Crystal & Case & Functional & Remark & Result \\
\hline
single Ni adatom on 1.5% biaxially tensile-strained Ru(0001) & - & transition-state theory on PBEsol with r2SCAN+rVV10's prefactor & not checked against measurements & rate per path of hopping in the easiest direction (25 °C) 1e+07 s⁻¹; rate per path of hopping in the easiest direction (100 °C) 1.3e+08 s⁻¹; rate per path of hopping in the easiest direction (250 °C) 2.5e+09 s⁻¹; rate per path of hopping in the easiest direction (400 °C) 1.3e+10 s⁻¹ \\
amorphous mixed oxide of indium, gallium and zinc in the atomic proportions 2:1:3 & Zn atom (bonded to 4 O; 3.77 Å from the defect) at interstitial H (charge -1; as H on metal; nearest metals In at 1.8 Å, Ga at 1.9 Å, Zn at 2.5 Å, Zn at 3.2 Å and In at 3.3 Å) & r²SCAN & not checked against measurements; a learned potential made the glass; usually not the lowest form at this charge; includes a lasting rearrangement of the glass; without the cell's charged background, about 0.2 eV higher per unit of positive charge; with the core hole its sign may differ & initial-state Zn 1s binding-energy shift (relative to its element's mean in the defect-free film) -0.04 eV; initial-state Zn 1s binding-energy shift (relative to the same atom without the defect) -0.03 eV \\